First-principles data

Task: estimate the DFT-LDA result for the (110) surface of Pt4NiAg (P4/mmm) (7.8 Å film).
Answer: work function 5.48 eV

Q: What does rev-vdW-DF2 give for B_i^{×} in LaAgSb2 (P4/nmm) (32-atom host supercell, chemical potentials taken from the elemental phases) (remark: doubtful: it includes the strain energy of another functional's geometry)?
A: The formation energy is 2.88 eV.

Task: estimate the r2SCAN meta-GGA result for Hg_In in Ca2Pt3InAl4 (P-4m2) (on 1 of 4 sublattice sites).
Answer: density of states within about 0.4 eV of the Fermi level 0.447 states/eV per atom

Task: estimate the r2SCAN meta-GGA result for a (010)-oriented film of Cu5Sb (roughly 8 Å in thickness, outermost Sb sites occupied by Pb) (remark: doubtful).
Answer: density of states within about 0.2 eV of the Fermi level 0.304 states/eV per atom